Q: What does r²SCAN+rVV10 give for La3BiS6 (R-3)?
A: The shear modulus is 17.4 GPa, the tensile modulus is 47.7 GPa, the Poisson's ratio ν is 0.37, the mass density is 4.62 g/cm3, the incompressibility K is 61.5 GPa and the A^U is 0.40.

Q: What does r2SCAN give for V6CoGa (Pm-3)?
A: The shear modulus is 96.4 GPa, the tensile modulus is 250 GPa, the Poisson's ratio ν is 0.30, the mass density is 7.03 g/cm3, the incompressibility K is 204 GPa and the A^U is 0.12.

Task: estimate the r²SCAN+rVV10 result for La5Te7 (C2/m).
Answer: shear modulus 20.2 GPa, tensile modulus 53.0 GPa, Poisson's ratio ν 0.32, mass density 6.02 g/cm3, incompressibility K 47.7 GPa and A^U 0.37

Task: estimate the r²SCAN+rVV10 result for HgCN2 (P21/c).
Answer: shear modulus 12.0 GPa, tensile modulus 33.0 GPa, Poisson's ratio ν 0.37, mass density 6.65 g/cm3, incompressibility K 36.6 GPa and A^U 5.2

Q: What does r²SCAN+rVV10 give for C4H5F2NO2 (P21/c)?
A: The shear modulus is 8.3 GPa, the tensile modulus is 21.3 GPa, the Poisson's ratio ν is 0.29, the mass density is 1.87 g/cm3, the incompressibility K is 16.2 GPa and the A^U is 0.62.

Q: What does r²SCAN+U give for MgMn2V2O8 (Amm2)?
A: The shear modulus is 42.0 GPa, the tensile modulus is 111 GPa, the Poisson's ratio ν is 0.32, the mass density is 3.74 g/cm3, the incompressibility K is 102 GPa and the A^U is 0.29.

Task: estimate the r²SCAN+rVV10 result for C11H18O4 (P21).
Answer: shear modulus 5.9 GPa, tensile modulus 15.2 GPa, Poisson's ratio ν 0.28, mass density 1.34 g/cm3, incompressibility K 9.7 GPa and A^U 1.6

Q: What does r2SCAN give for LaCuPb (P63/mmc)?
A: The shear modulus is 40.0 GPa, the tensile modulus is 99.8 GPa, the Poisson's ratio ν is 0.25, the mass density is 8.76 g/cm3, the incompressibility K is 63.4 GPa and the A^U is 0.28.